- V3Cu (space group Pm-3n), neutral V vacancy, 32-atom cell, V-rich: DFT-PBEsol formation energy 2.20 eV
- La4Pt3Zn (space group Pmm2, #25), neutral La vacancy (next to 3 Pt and 4 Zn), 32-atom host supercell, chemical potentials taken from the elemental phases: DFT-PBEsol formation energy 2.53 eV
- Y5C (space group R-3m, #166), neutral Y vacancy (site 3 of 3), 24-site supercell, μ_Y at the Y-rich limit: DFT-HSE06 (remark: doubtful: it includes the strain energy of another functional's geometry) formation energy 2.06 eV
- Ta2SnSe4 (space group Cm, #8), neutral Ta-on-Se antisite defect (3-fold site), 35-atom host supercell, chemical potentials taken from the elemental phases: DFT-HSE06 (remark: doubtful: it includes the strain energy of another functional's geometry) formation energy 3.52 eV
- Sc2Bi3SbTe9 (space group P1, #1), neutral Te vacancy (site 4 of 9), 30-atom host supercell, chemical potentials taken from the elemental phases: r²SCAN+D3(BJ)-ATM formation energy 1.69 eV
- Y2NiGe3 (space group P6/mmm, #191), neutral Ge-on-Ni antisite defect, 24-atom host supercell, chemical potentials taken from the elemental phases: SevenNet-l3i5 (machine-learned potential) formation energy 1.70 eV
- Li2TlBiCl6 (space group R-3, #148), neutral Cl vacancy, 30-atom host supercell, chemical potentials taken from the elemental phases: r²SCAN+rVV10 (remark: doubtful: it includes the strain energy of another functional's geometry) formation energy 3.12 eV
- Ga3Al3P4As2 (space group Cm, #8), neutral Ga vacancy (site 3 of 3), 36-atom host supercell, chemical potentials taken from the elemental phases: optB88-vdW (remark: doubtful: it includes the strain energy of another functional's geometry) formation energy 3.60 eV
- SrCuGa6 (space group P4/mmm, #123), neutral Ga vacancy (next to 5 Ga), 32-atom host supercell, chemical potentials taken from the elemental phases: optB88-vdW (remark: doubtful: it includes the strain energy of another functional's geometry) formation energy 0.52 eV
- Ga7PAs2Sb4 (space group Imm2), neutral Sb-on-As antisite (site 1 of 2), 28-atom cell, from the pure elements: SevenNet-0 (machine-learned potential) formation energy 0.43 eV
- AgCu2 (space group I4/mmm, #139), neutral Ag vacancy, 27-site supercell, μ_Cu at the Cu-rich limit: r²SCAN+D4 (remark: doubtful: it includes the strain energy of another functional's geometry) formation energy 1.23 eV
- ordered Cd0.2Hg0.6Zn0.2S (space group Cm, #8), neutral S vacancy (site 2 of 5), 30-atom host supercell, chemical potentials taken from the elemental phases: OFR2 (remark: doubtful: it includes the strain energy of another functional's geometry) formation energy 1.64 eV
- SnSi11 (space group C222, #21), neutral F interstitial, 24-site supercell, μ_Sn at the Sn-rich limit: DFT-HSE06 (remark: doubtful: it includes the strain energy of another functional's geometry) formation energy -1.39 eV
- ordered BaMg0.5Zn1.5Al2 (space group P-4m2, #115), neutral Ba vacancy, 30-atom host supercell, chemical potentials taken from the elemental phases: DFT-HSE06 (remark: doubtful: it includes the strain energy of another functional's geometry) formation energy 3.40 eV
- AgCuSnTe3 (space group P21/m, #11), neutral Cu-on-Te antisite defect (next to 3 Ag, 2 Sn and 1 Te), 24-atom host supercell, chemical potentials taken from the elemental phases: DFT (LDA) (remark: doubtful: it includes the strain energy of another functional's geometry) formation energy 1.65 eV
- HgGeTe (space group P3m1, #156), neutral Ge vacancy, 27-atom host supercell, chemical potentials taken from the elemental phases: DFT-PBEsol formation energy 0.41 eV
- Sn2WMo2S10 (space group P1, #1), neutral W-on-Mo antisite defect, 30-atom host supercell, chemical potentials taken from the elemental phases: rVV10 formation energy 0.16 eV
- V2Ru3Ir3 (space group Pm, #6), neutral Ir vacancy (site 2 of 3), 32-atom host supercell, chemical potentials taken from the elemental phases: DFT-PBEsol formation energy 3.35 eV
- Mg3RhAg (space group Cmcm, #63), neutral C interstitial, 30-atom host supercell, chemical potentials taken from the elemental phases: PET-OMat-S (machine-learned potential) formation energy 1.57 eV
- ordered In0.25Ga0.75Te0.75S0.25 (space group P3m1, #156), neutral native Te interstitial, 32-atom host supercell, chemical potentials taken from the elemental phases: r²SCAN+D3(BJ) formation energy 1.99 eV
- SnGe8Si3 (space group Pmm2), neutral Ge vacancy (site 6 of 8), 24-atom cell, from the pure elements: optB88-vdW formation energy 1.43 eV
- ordered In0.25Al0.75P0.25As0.75 (space group Pm, #6), neutral As vacancy (site 1 of 6), 32-atom host supercell, chemical potentials taken from the elemental phases: DFT-PBEsol formation energy 2.88 eV
- K2BaCuN6O12 (space group Fmmm), neutral K vacancy, 44-atom cell, from the pure elements: DFT-PBEsol formation energy 3.03 eV
- ZrIn2Al (space group I4/mmm), neutral Al interstitial, 36-atom cell, from the pure elements: DFT-PBEsol (remark: doubtful) formation energy 1.91 eV